DFT results

Calculations on neutral interstitial boron (B_i) in NbAl12 in Im-3 (26-atom cell) with DFT (PBEsol) yield a mean density of states in a window of roughly ±0.4 eV centred on EF of 0.385 states/eV per atom.